Calculated properties

isolated W⁰–Hg⁰ atom pair, lowest electronic state found, head-on collision, by centre-of-mass energy; scalar-relativistic r2SCAN (remark: not checked against measurements; lacks spin-orbit coupling, which matters here); internuclear separation at closest approach for E = 1 eV 2.262 angstrom; internuclear separation at closest approach for E = 3 eV 2.090 angstrom; internuclear separation at closest approach for E = 10 eV 1.837 angstrom; internuclear separation at closest approach for E = 30 eV 1.565 angstrom; internuclear separation at closest approach for E = 100 eV 1.267 angstrom
isolated Ca⁰–Cd⁰ atom pair, lowest electronic state found, head-on collision, by centre-of-mass energy; scalar-relativistic ωB97M-V (remark: not checked against measurements); internuclear separation at closest approach for E = 1000 eV 0.597 angstrom; internuclear separation at closest approach for E = 3000 eV 0.4058 angstrom
isolated Ca⁰–Bi⁰ atom pair, lowest electronic state found, head-on collision, by centre-of-mass energy; scalar-relativistic Hartree-Fock (remark: not checked against measurements; lacks spin-orbit coupling, which matters here); internuclear separation at closest approach for E = 1 eV 2.562 angstrom; internuclear separation at closest approach for E = 3 eV 2.286 angstrom; internuclear separation at closest approach for E = 10 eV 1.901 angstrom; internuclear separation at closest approach for E = 30 eV 1.552 angstrom; internuclear separation at closest approach for E = 100 eV 1.203 angstrom
an isolated pair of neutral S and Tc atoms, lowest electronic state found, head-on collision, by centre-of-mass energy; scalar-relativistic Hartree-Fock (remark: not checked against measurements); internuclear separation at closest approach for E = 1 eV 1.794 angstrom; internuclear separation at closest approach for E = 3 eV 1.699 angstrom; internuclear separation at closest approach for E = 10 eV 1.518 angstrom; internuclear separation at closest approach for E = 30 eV 1.292 angstrom; internuclear separation at closest approach for E = 100 eV 1.024 angstrom; internuclear separation at closest approach for E = 300 eV 0.788 angstrom
isolated Ar⁰–Mn⁰ atom pair, lowest electronic state found, head-on collision, by centre-of-mass energy; scalar-relativistic r2SCAN (remark: not checked against measurements); internuclear separation at closest approach for E = 1000 eV 0.4804 angstrom; internuclear separation at closest approach for E = 3000 eV 0.3212 angstrom
an isolated pair of neutral S and Zn atoms, lowest electronic state found, head-on collision, by centre-of-mass energy; scalar-relativistic r2SCAN (remark: not checked against measurements); internuclear separation at closest approach for E = 1 eV 1.636 angstrom; internuclear separation at closest approach for E = 3 eV 1.548 angstrom; internuclear separation at closest approach for E = 10 eV 1.379 angstrom; internuclear separation at closest approach for E = 30 eV 1.164 angstrom; internuclear separation at closest approach for E = 100 eV 0.901 angstrom; internuclear separation at closest approach for E = 300 eV 0.693 angstrom
isolated V⁰–Ni⁰ atom pair, lowest electronic state found, head-on collision, by centre-of-mass energy; scalar-relativistic r2SCAN (remark: not checked against measurements; r2SCAN's free V atom has a configuration that isn't the lowest in CCSD(T)); internuclear separation at closest approach for E = 1 eV 1.553 angstrom; internuclear separation at closest approach for E = 3 eV 1.464 angstrom; internuclear separation at closest approach for E = 10 eV 1.305 angstrom; internuclear separation at closest approach for E = 30 eV 1.126 angstrom; internuclear separation at closest approach for E = 100 eV 0.907 angstrom; internuclear separation at closest approach for E = 300 eV 0.703 angstrom
an isolated pair of neutral Cl and Ge atoms, lowest electronic state found, head-on collision, by centre-of-mass energy; scalar-relativistic LDA (remark: not checked against measurements); internuclear separation at closest approach for E = 1 eV 1.592 angstrom; internuclear separation at closest approach for E = 3 eV 1.538 angstrom; internuclear separation at closest approach for E = 10 eV 1.412 angstrom; internuclear separation at closest approach for E = 30 eV 1.226 angstrom; internuclear separation at closest approach for E = 100 eV 0.961 angstrom; internuclear separation at closest approach for E = 300 eV 0.719 angstrom
an isolated pair of neutral Sb and Tl atoms, lowest electronic state found, head-on collision, by centre-of-mass energy; scalar-relativistic MP2 (remark: not checked against measurements); internuclear separation at closest approach for E = 300 eV 1.039 angstrom
isolated In⁰–Hf⁰ atom pair, lowest electronic state found, head-on collision, by centre-of-mass energy; scalar-relativistic r2SCAN (remark: not checked against measurements); internuclear separation at closest approach for E = 300 eV 0.970 angstrom; internuclear separation at closest approach for E = 1000 eV 0.731 angstrom; internuclear separation at closest approach for E = 3000 eV 0.538 angstrom
isolated O⁰–Hg⁰ atom pair, lowest electronic state found, head-on collision, by centre-of-mass energy; scalar-relativistic CCSD(T) (remark: not checked against measurements); internuclear separation at closest approach for E = 1 eV 1.653 angstrom; internuclear separation at closest approach for E = 3 eV 1.538 angstrom; internuclear separation at closest approach for E = 10 eV 1.359 angstrom; internuclear separation at closest approach for E = 30 eV 1.163 angstrom; internuclear separation at closest approach for E = 100 eV 0.924 angstrom; internuclear separation at closest approach for E = 300 eV 0.707 angstrom
isolated Ni⁰–Te⁰ atom pair, lowest electronic state found, head-on collision, by centre-of-mass energy; scalar-relativistic MP2 (remark: not checked against measurements); internuclear separation at closest approach for E = 30 eV 1.334 angstrom; internuclear separation at closest approach for E = 100 eV 1.089 angstrom
an isolated pair of neutral Ca and Y atoms, lowest electronic state found, head-on collision, by centre-of-mass energy; scalar-relativistic ωB97M-V (remark: not checked against measurements); internuclear separation at closest approach for E = 1 eV 2.563 angstrom; internuclear separation at closest approach for E = 3 eV 2.127 angstrom; internuclear separation at closest approach for E = 10 eV 1.727 angstrom; internuclear separation at closest approach for E = 30 eV 1.409 angstrom; internuclear separation at closest approach for E = 100 eV 1.081 angstrom; internuclear separation at closest approach for E = 300 eV 0.818 angstrom
isolated B⁰–Br⁰ atom pair, lowest electronic state found, head-on collision, by centre-of-mass energy; scalar-relativistic MP2 (remark: not checked against measurements); internuclear separation at closest approach for E = 1000 eV 0.3589 angstrom; internuclear separation at closest approach for E = 3000 eV 0.2143 angstrom
isolated neutral Cl–Cl diatomic system, lowest electronic state found, head-on collision, by centre-of-mass energy; scalar-relativistic MP2 (remark: not checked against measurements); internuclear separation at closest approach for E = 1000 eV 0.4397 angstrom
an isolated pair of neutral Br and Cd atoms, lowest electronic state found, head-on collision, by centre-of-mass energy; scalar-relativistic PBE0 (remark: not checked against measurements); internuclear separation at closest approach for E = 1 eV 1.957 angstrom; internuclear separation at closest approach for E = 3 eV 1.853 angstrom; internuclear separation at closest approach for E = 10 eV 1.656 angstrom; internuclear separation at closest approach for E = 30 eV 1.420 angstrom; internuclear separation at closest approach for E = 100 eV 1.142 angstrom; internuclear separation at closest approach for E = 300 eV 0.907 angstrom
isolated Mg⁰–La⁰ atom pair, lowest electronic state found, head-on collision, by centre-of-mass energy; scalar-relativistic LDA (remark: not checked against measurements); internuclear separation at closest approach for E = 1000 eV 0.537 angstrom; internuclear separation at closest approach for E = 3000 eV 0.3617 angstrom
an isolated pair of neutral Rb and Hg atoms, lowest electronic state found, head-on collision, by centre-of-mass energy; scalar-relativistic Hartree-Fock (remark: not checked against measurements); internuclear separation at closest approach for E = 1 eV 2.849 angstrom; internuclear separation at closest approach for E = 3 eV 2.401 angstrom; internuclear separation at closest approach for E = 10 eV 1.934 angstrom; internuclear separation at closest approach for E = 30 eV 1.566 angstrom; internuclear separation at closest approach for E = 100 eV 1.231 angstrom; internuclear separation at closest approach for E = 300 eV 0.971 angstrom
an isolated pair of neutral B and Rb atoms, lowest electronic state found, head-on collision, by centre-of-mass energy; scalar-relativistic CCSD(T) (remark: not checked against measurements); internuclear separation at closest approach for E = 1 eV 1.984 angstrom; internuclear separation at closest approach for E = 3 eV 1.739 angstrom; internuclear separation at closest approach for E = 10 eV 1.385 angstrom; internuclear separation at closest approach for E = 30 eV 1.101 angstrom; internuclear separation at closest approach for E = 100 eV 0.819 angstrom; internuclear separation at closest approach for E = 300 eV 0.572 angstrom
isolated Na⁰–Ge⁰ atom pair, lowest electronic state found, head-on collision, by centre-of-mass energy; scalar-relativistic MP2 (remark: not checked against measurements); internuclear separation at closest approach for E = 1 eV 1.925 angstrom; internuclear separation at closest approach for E = 3 eV 1.751 angstrom; internuclear separation at closest approach for E = 10 eV 1.447 angstrom; internuclear separation at closest approach for E = 30 eV 1.148 angstrom; internuclear separation at closest approach for E = 100 eV 0.881 angstrom; internuclear separation at closest approach for E = 300 eV 0.665 angstrom
an isolated pair of neutral Mo and Os atoms, lowest electronic state found, head-on collision, by centre-of-mass energy; scalar-relativistic PBE0 (remark: not checked against measurements); internuclear separation at closest approach for E = 300 eV 0.945 angstrom; internuclear separation at closest approach for E = 1000 eV 0.718 angstrom; internuclear separation at closest approach for E = 3000 eV 0.527 angstrom
isolated P⁰–Ba⁰ atom pair, lowest electronic state found, head-on collision, by centre-of-mass energy; scalar-relativistic CCSD(T) (remark: not checked against measurements; less sure, as one determinant describes the pair poorly); internuclear separation at closest approach for E = 10 eV 1.697 angstrom
an isolated pair of neutral As and Hf atoms, lowest electronic state found, head-on collision, by centre-of-mass energy; scalar-relativistic LDA (remark: not checked against measurements); internuclear separation at closest approach for E = 300 eV 0.892 angstrom; internuclear separation at closest approach for E = 1000 eV 0.665 angstrom; internuclear separation at closest approach for E = 3000 eV 0.4894 angstrom
isolated Ir⁰–Hg⁰ atom pair, lowest electronic state found, head-on collision, by centre-of-mass energy; scalar-relativistic CCSD(T) (remark: not checked against measurements; lacks spin-orbit coupling, which matters here); internuclear separation at closest approach for E = 1 eV 2.218 angstrom; internuclear separation at closest approach for E = 30 eV 1.572 angstrom
isolated K⁰–Re⁰ atom pair, lowest electronic state found, head-on collision, by centre-of-mass energy; scalar-relativistic CCSD(T) (remark: not checked against measurements; lacks spin-orbit coupling, which matters here; less sure, as one determinant describes the pair poorly); internuclear separation at closest approach for E = 1 eV 2.449 angstrom
isolated Cr⁰–Zn⁰ atom pair, lowest electronic state found, head-on collision, by centre-of-mass energy; scalar-relativistic LDA (remark: not checked against measurements); internuclear separation at closest approach for E = 1000 eV 0.525 angstrom; internuclear separation at closest approach for E = 3000 eV 0.3693 angstrom
isolated Be⁰–Tl⁰ atom pair, lowest electronic state found, head-on collision, by centre-of-mass energy; scalar-relativistic CCSD(T) (remark: not checked against measurements; lacks spin-orbit coupling, which matters here); internuclear separation at closest approach for E = 1 eV 1.940 angstrom; internuclear separation at closest approach for E = 3 eV 1.732 angstrom; internuclear separation at closest approach for E = 10 eV 1.416 angstrom; internuclear separation at closest approach for E = 30 eV 1.128 angstrom; internuclear separation at closest approach for E = 100 eV 0.845 angstrom; internuclear separation at closest approach for E = 300 eV 0.616 angstrom
isolated Ne⁰–Si⁰ atom pair, lowest electronic state found, head-on collision, by centre-of-mass energy; scalar-relativistic CCSD(T) (remark: not checked against measurements); internuclear separation at closest approach for E = 1 eV 1.890 angstrom; internuclear separation at closest approach for E = 3 eV 1.554 angstrom; internuclear separation at closest approach for E = 10 eV 1.239 angstrom; internuclear separation at closest approach for E = 30 eV 1.002 angstrom; internuclear separation at closest approach for E = 100 eV 0.773 angstrom; internuclear separation at closest approach for E = 300 eV 0.558 angstrom
isolated Ar⁰–Ti⁰ atom pair, lowest electronic state found, head-on collision, by centre-of-mass energy; scalar-relativistic MP2 (remark: not checked against measurements); internuclear separation at closest approach for E = 1000 eV 0.4738 angstrom; internuclear separation at closest approach for E = 3000 eV 0.3103 angstrom
isolated Cr⁰–Ge⁰ atom pair, lowest electronic state found, head-on collision, by centre-of-mass energy; scalar-relativistic PBE0 (remark: not checked against measurements); internuclear separation at closest approach for E = 1 eV 1.839 angstrom; internuclear separation at closest approach for E = 3 eV 1.707 angstrom; internuclear separation at closest approach for E = 10 eV 1.495 angstrom; internuclear separation at closest approach for E = 30 eV 1.264 angstrom; internuclear separation at closest approach for E = 100 eV 1.002 angstrom; internuclear separation at closest approach for E = 300 eV 0.763 angstrom
isolated Ga⁰–Rh⁰ atom pair, lowest electronic state found, head-on collision, by centre-of-mass energy; scalar-relativistic LDA (remark: not checked against measurements); internuclear separation at closest approach for E = 1 eV 1.666 angstrom; internuclear separation at closest approach for E = 3 eV 1.612 angstrom; internuclear separation at closest approach for E = 10 eV 1.488 angstrom; internuclear separation at closest approach for E = 30 eV 1.314 angstrom; internuclear separation at closest approach for E = 100 eV 1.077 angstrom; internuclear separation at closest approach for E = 300 eV 0.844 angstrom
an isolated pair of neutral Ca atoms, lowest electronic state found, head-on collision, by centre-of-mass energy; scalar-relativistic CCSD(T) (remark: not checked against measurements); internuclear separation at closest approach for E = 3 eV 2.423 angstrom; internuclear separation at closest approach for E = 30 eV 1.347 angstrom; internuclear separation at closest approach for E = 100 eV 0.982 angstrom; internuclear separation at closest approach for E = 300 eV 0.726 angstrom; internuclear separation at closest approach for E = 1000 eV 0.4784 angstrom; internuclear separation at closest approach for E = 3000 eV 0.3125 angstrom